| Crystal | Symmetry | Case | Method | Result |
|---|---|---|---|---|
| CaNi3CuB | P6/mmm | Ag substituting for Cu, 1 in 6 | r2SCAN+rVV10 | density of states within about 0.4 eV of the Fermi level 0.357 states/eV per atom |
| Ta2Se | No. 129 | Ta-site Ge (13-fold site), dopant: Ge, 25% | HISS | density of states within about 0.4 eV of the Fermi level 0.383 states/eV per atom |
| Al2Sc6CN | No. 139 | Al-site Co, 1/6 substitution | DFT (PBEsol) | density of states within about 0.4 eV of the Fermi level 0.573 states/eV per atom; spin polarisation near the Fermi level -7.79 %; net spin moment of the cell 1.196 μB; largest spin moment on one atom 1.334 μB |
| TiHf4NbC6 | P3m1 | W substituting for Hf (site 1 of 4), 1 in 16 | DFT (PBEsol) | density of states within about 0.4 eV of the Fermi level 0.219 states/eV per atom |
| SrAu11Cu | P-1 | neutral H interstitial, 26-atom cell | optPBE-vdW | density of states within about 0.4 eV of the Fermi level 0.263 states/eV per atom |
| anti-ThCr2Si2-type BiLa2O2 | - | - | vdW-DF3-opt1 | density of states within about 0.4 eV of the Fermi level 0.176 states/eV per atom |
| Pd3SrSi | No. 12 | - | HSE03 | density of states within about 0.4 eV of the Fermi level 0.332 states/eV per atom |
| L12 Cu3Au | - | - | DFT (PBEsol) | density of states within about 0.4 eV of the Fermi level 0.295 states/eV per atom |